First-principles data

* Ge₃Y₂Zn₆ (101̄0) (P6̄2m), 6.5 Å thick: PBEsol work function 3.7 eV
* Zr2PdGe2 (P4/mbm), (100) surface, 9.9 Å film: r2SCAN work function 3.5 eV
* Pt₃Rh (111) (Pm3̄m), 9.0 Å thick: PBEsol work function 5.7 eV
* Pd8SnAs2 (P-1), (100) surface, 4.5 Å film: r2SCAN+D3(BJ)-ATM work function 4.7 eV
* AgAuGe₂La (100) (I4̄m2), 4.4 Å thick: r2SCAN work function 3.9 eV
* Co₂Ge₃, (010) slab, thickness ~10 Å, Al replacing the outermost Ge atoms: LDA work function 4.5 eV
* Mo₃Ti₄ (110) (C2/m), 8.0 Å thick: HSEsol work function 3.5 eV
* MgYPt2, (110) film, about 7 Å thick: BEEF-vdW work function 4.0 eV
* InLa₃Sn₃ (100) (C2/m), 11.4 Å thick: vdW-DF-cx work function 2.8 eV
* Pt₅Rh₆Ta (010) (Cmmm), 5.8 Å thick: mBEEF work function 5.2 eV
* Ca₄IrPt (001) (C2/c), 10.5 Å thick: r2SCAN work function 2.8 eV
* AuCa₆Sb₂ (101̄0) (P6̄2m), 14.2 Å thick: HISS (remark: doubtful) work function 2.7 eV
* NbS₂Se₂W (C2/m), 2D form, 2 layers thick: rVV10 work function 5.7 eV
* Fe₃Ni₂Pt₄ (100) (C2/m), 15.7 Å thick: AM05 work function 4.3 eV
* AuC₂SbTi₄ (112̄0) (P6̄m2), 7.8 Å thick: r2SCAN+SOC work function 4.0 eV
* Al₂LaSc (110) (P4/mmm), 7.5 Å thick: PBEsol work function 3.5 eV
* Ca₂Pt₂Sn (100) (Immm), 4.4 Å thick: PBEsol work function 3.4 eV
* CaPt3P (I4mm), (100) surface, 8.0 Å film: PBEsol work function 4.0 eV
* ordered ScTe₀.₅S₀.₅ (112̄0) (P6₃/mmc), 3.8 Å thick: r2SCAN+SOC work function 3.8 eV
* IrMoTaTi (110) (F4̄3m), 8.9 Å thick: r2SCAN work function 4.6 eV
* Ag3Sn, (100) film, about 9 Å thick ({11-20} on the underlying hexagonal axes), with Pd for the outermost Ag: PBEsol work function 4.6 eV
* ordered Hf₀.₅Ti₀.₅Ge₂ (010) (Amm2), 7.4 Å thick: r2SCAN work function 4.6 eV
* Co2AgCu (I4/mmm), (100) surface, 3.6 Å film: PBEsol work function 4.6 eV
* MgAu2Ga (P63/mmc), (10-10) surface, 3.8 Å film: r2SCAN work function 4.3 eV
* PtRhW (100) (I4mm), 5.5 Å thick: r2SCAN work function 4.6 eV
* ThAsS (P4/nmm), (101) surface, 3.6 Å film: PBEsol work function 3.8 eV
* CaMgSb (I4/mmm), (100) surface, 8.8 Å film: MS-PBEl work function 3.5 eV
* BaBiY (100) (I4/mmm), 9.8 Å thick: PBEsol work function 2.9 eV
* AgTiZr (100) (I4mm), 9.3 Å thick: r2SCAN+SOC work function 3.4 eV
* AlCu₄Ti₂W (100) (P2₁/m), 11.6 Å thick: r2SCAN work function 3.3 eV
* Cu₂PdPt, (110) slab, thickness ~8 Å, Au replacing the outermost Cu atoms: HSE06 work function 5.4 eV
* FeNi₂ (001) (Cmcm), 8.7 Å thick: PBEsol work function 4.8 eV